SeS (P1), (001) surface, ending in half a plane of Se over S, Se and Se, from the bulk band edges / r2SCAN+rVV10 / electron affinity (EA): 3.71 eV
příbramite (CuSbSe₂) (Pnma), (001) surface, CuSe termination above Se, from the bulk band edges / hybrid DFT (HSE06) / electron affinity (EA): 4.69 eV [observed: CuSbSe2 (Pnma): electron affinity = 3.84 eV (hydrazine solution-processed film, from valence band edge plus gap)]
LiLa₂HO₃ (101) (Immm), half a plane of LiO termination above O, from the bulk band edges / DFT (r2SCAN) / electron affinity (EA): 1.93 eV
MgGa₄O₇ (311̄) (C2/c), 2 O termination above Ga₂O, from the bulk band edges / DFT (r2SCAN) / electron affinity (EA): 4.47 eV
Ca₂VN₃ (001) (C2/c), N termination above Ca, from the bulk band edges / hybrid DFT (HSE06) / electron affinity (EA): 2.36 eV
SrCuO2 (Cmcm), (111) surface, ending in O over Cu, from the bulk band edges / hybrid DFT (HSE06) / electron affinity (EA): 1.41 eV
perovskite CaSnO₃ (001), 2 O termination above O, from the bulk band edges / hybrid DFT (HSE06) / electron affinity (EA): 3.30 eV
BaSrCuO3 (C2/m), (001) surface, ending in Ba over O, from the bulk band edges / DFT (r2SCAN) (remark: The ionisation energy lies outside the usual range, so it may be wrong) / electron affinity (EA): 0.49 eV
CsMnI3 (P63/mmc), (10-11) surface, ending in half a plane of I over CsI, from the bulk band edges / hybrid DFT (HSE06) / electron affinity (EA): 2.49 eV
La₂Mn₂O₃Se₂ (103) (I4/mmm), Se termination above O, from the bulk band edges / DFT (r2SCAN) / electron affinity (EA): 2.77 eV
Ba₂Zn₂O₂TeSe (112̄0) (P3m1), Ba₂Zn₂O₂TeSe termination above Ba₂Zn₂O₂TeSe, from the bulk band edges / DFT (r2SCAN) / electron affinity (EA): 2.38 eV
TlF (Pbcm), (100) surface, ending in Tl over F, from the bulk band edges / r2SCAN+rVV10 / electron affinity (EA): 2.72 eV
CaY₂Se₂S₂ (111) (P2/m), S termination above CaY₂Se₂, from the bulk band edges / r2SCAN+rVV10 / electron affinity (EA): 3.64 eV
YAg(CO₃)₂ (001) (C2/c), O termination above O and CO, from the bulk band edges / hybrid DFT (HSE06) / electron affinity (EA): 3.08 eV
BaCaV₂O₇ (101) (Pnma), half a plane of O termination above O, VO, O, BaVO₂, half a plane of O and O, from the bulk band edges / DFT (r2SCAN) / electron affinity (EA): 4.85 eV
AgCSO3F3 (R-3), (10-11) surface, ending in F over O (out of AgO), F, C (out of CF), S, O, F (out of CF), O, Ag (out of AgO) and F, from the bulk band edges / hybrid DFT (HSE06) / electron affinity (EA): 4.63 eV
Li3SrMnN3 (R-3), (10-11) surface, ending in Li over N, from the bulk band edges / DFT (r2SCAN) / electron affinity (EA): 0.64 eV
AlMoO₄ (311) (Cmmm), O termination above O and AlMo, from the bulk band edges / r2SCAN+U / electron affinity (EA): 5.75 eV
BaSrMn2O6 (P63/mmc), (10-10) surface, ending in half a plane of Ba2O2 over 2 O, from the bulk band edges / hybrid DFT (HSE06) / electron affinity (EA): 1.83 eV
BiN₂F₃ (001) (P2₁/m), N termination above N and 2 F, from the bulk band edges / r2SCAN+rVV10 / electron affinity (EA): 2.98 eV
KOH (P21/c), (11-2) surface, ending in H over O, from the bulk band edges / hybrid DFT (HSE06) / electron affinity (EA): -0.40 eV
rhombohedral BaTiO₃ (112̄0), half a plane of O termination above BaTiO, from the bulk band edges / DFT (r2SCAN) / electron affinity (EA): 3.35 eV [observed: BaTiO3 (phase not stated): electron affinity = 3.82 eV (conduction band minimum relative to vacuum)]
KAgF₄ (112) (I4/mcm), F termination above 2 F, from the bulk band edges / DFT (r2SCAN) / electron affinity (EA): 6.49 eV
Al₅O₆(BO₃) (Cmc2₁), (010) surface, Al termination above half a plane of O, B, half a plane of O and 2 Al, from the bulk band edges / DFT (r2SCAN) / electron affinity (EA): 2.73 eV
Ru2SeS3 (P21), (001) surface, ending in SeS over 2 Ru, from the bulk band edges / DFT (r2SCAN) / electron affinity (EA): 4.60 eV
orthorhombic perovskite LaTmO₃ (001), 2 O termination above O, from the bulk band edges / hybrid DFT (HSE06) (remark: 4f levels left out) / electron affinity (EA): -0.13 eV
AgSb2F12 (P-1), (001) surface, ending in F over F and SbF, from the bulk band edges / r2SCAN+rVV10 (remark: The electron affinity lies outside the usual range, so it may be wrong) / electron affinity (EA): 9.16 eV
ZnSiAsP (Cc), (001) surface, ending in half a plane of AsP over ZnSi, from the bulk band edges / hybrid DFT (HSE06) / electron affinity (EA): 4.06 eV
AgCuInGaTe₄ (001) (I4̄), half a plane of CuIn termination above 2 Te, from the bulk band edges / hybrid DFT (HSE06) / electron affinity (EA): 3.93 eV
defect chalcopyrite ZnGa₂S₄ (100), half a plane of S termination above ZnGa₂, from the bulk band edges / hybrid DFT (HSE06) / electron affinity (EA): 4.27 eV
Pd2OCl2 (I41/amd), (112) surface, ending in Cl over half a plane of Pd and PdO, from the bulk band edges / DFT (r2SCAN) / electron affinity (EA): 4.94 eV
Ba3TiS5 (I4/mcm), (100) surface, ending in Ba over 2 S, from the bulk band edges / r2SCAN+rVV10 / electron affinity (EA): 2.80 eV